Computed values

Formula & Case & Theory & Remark & Result \\
\hline
nitrided SiO2 on the polar faces of 4H-SiC & O atom (bonded to 3 Si at 1.76 to 1.79 Å; 4.5 Å from the defect's centre; 5.4 Å into the amorphous SiO2 from the interface at the Si face (0001) of 4H-SiC) at an O vacancy (charge +2; 2.3 Å into the amorphous SiO2 from the interface at the C face (000-1) of 4H-SiC) in a stack & PBEsol ΔSCF on HSE06 geometries & atoms' shifts narrowly missed their lab check; one small model of the interface & core-hole relaxation contribution to the O 1s chemical shift vs. the defect-free a-SiO$_2$ interior average -0.35 eV \\
hydroxylated (0001) surface of wurtzite ZnO with 5.6 bridging OH groups per nm² & surface O atom (bonded to H and 2 Zn; accepting an H bond from O; 0.2 Å above the adsorbate-free surface's top heavy atom; one of 2 alike) beside intact adsorbed SiMe2(NMe2)2, coverage 0.92 × 10¹⁴ cm⁻² & r²SCAN ΔSCF on r²SCAN+rVV10 geometries & its lab check passed, but had no case like this; the slab has an unscreened polarization field; a bond of the surface opens & final-state component of the O 1s CLS (referenced to the substrate line) 0.96 eV \\